Calculated properties

U4Co3PtSn2 (space group Amm2) was studied in rVV10 (remark: doubtful), where its average volume per atom equals 19.9 Å³ per atom.
A gallium-for-titanium substitution (Ga_Ti) in TiRh3 (space group Pm-3m) (substitution level 1/8) was studied in r2SCAN meta-GGA, where its lattice constant a equals 3.819 Å, its average bond length at the dopant site (12 nearest neighbors) equals 2.698 Å and its relative change in volume per atom equals -0.124 %.
Fr2BiF6(10-11) surface (space group P-3m1) (film 7.6 angstroms in thickness) was studied in HSE06 hybrid DFT (remark: doubtful: the average over energy may be far from the value at the Fermi level itself, and can even change the other way), where its electronic density of states near the Fermi level (within about 0.2 eV) equals 0.544 states/eV per atom.
Within PET-OMat-S (machine-learned potential), Ce2Ni2Al3Si5 (space group Cm) is found to have an isotropic aggregate VS of 3.125 km/s and a θD from elastic constants of 407.2 K.
Within HSE12s, a neutral gold vacancy defect (Vac_Au) (site 4 of 4) in Ba2Au5Ge3 (space group P-4m2) (30-atom simulation cell) is found to have an electronic density of states near the Fermi level (within about 0.4 eV) of 0.304 states/eV per atom.
Within r²SCAN+rVV10, the (100) surface of PtPd3Ni4 (space group I4/mmm) (5.7 Å film) is found to have a net spin moment of 0.72 μ_B/atom.
K3NaFe2O8 (space group P-3m1) was studied in HLE17, where its maximum local spin moment equals 1.383 μB.
O substituting for F in InCdGaF6 (space group P312) (1 in 18) was studied in HSE06 hybrid DFT (remark: doubtful), where its computed largest gap near EF equals 1.587 eV.
Within r2SCAN meta-GGA, a magnesium-for-calcium substitution (Mg_Ca) in Ca2LaIn9 (space group P4/mmm) (substitution level 1/4) is found to have an electronic density of states near the Fermi level (within about 0.4 eV) of 0.459 states/eV per atom.
HfMn6Sn6(10-11) surface (space group P6/mmm) (film 12.2 angstroms in thickness) was studied in DFT (PBEsol), where its surface energy γ equals 1.42 J m-2.
CsIF(110) surface (space group I4/mmm) (film 9.3 angstroms in thickness) was studied in HSE06 hybrid DFT, where its computed lowest direct bandgap equals 3.368 eV.
The (110) surface of Fr2ScInCl6 (space group Fm-3m) (7.7 Å film) was studied in HSEsol, where its E_vac − E_VBM equals 6.89 eV.
Ti6RuCu5(010) surface (space group Cmm2) (film 6.5 angstroms in thickness) was studied in r²SCAN+rVV10, where its surface energy γ equals 2.07 J m-2.
Within r2SCAN meta-GGA, the (101) surface of YNi2Cu4 (space group I4/mmm) (3.8 Å film) is found to have a surface energy γ of 1.88 J m-2.
An oxygen-for-nitrogen substitution (O_N) (site 2 of 2) in Ta2CN (space group P-6m2) (8.33% O substitution) was studied in HSE06 hybrid DFT, where its electronic density of states near the Fermi level (within about 0.4 eV) equals 0.372 states/eV per atom.
A film, in (100) orientation, of MgAgCu2 (~10 Å thick ({110} of the parent tetragonal lattice), outermost Ag replaced by In) was studied in r2SCAN meta-GGA, where its electronic density of states near the Fermi level (within about 0.2 eV) equals 0.297 states/eV per atom.